First-principles data

Crystal; Case; Functional; Remark; Bader atomic charge q(Cl) in the electronic ground state [e]; q_Bader(Cl) with the core hole (hole charge included) [e]; Bader electrons gained by the adsorbate upon core-hole creation (overestimates the charge transfer)
bare Ge(100) p(2×2) surface with tilted dimers; Cl atom (bonded to Ge of the surface) of the adsorbed product of the step AlCl3 → AlCl2* + Cl*, at a coverage of 0.78/nm²; r2SCAN on r2SCAN+rVV10 geometries; the product may have lower forms; -0.55; 0.08; 0.32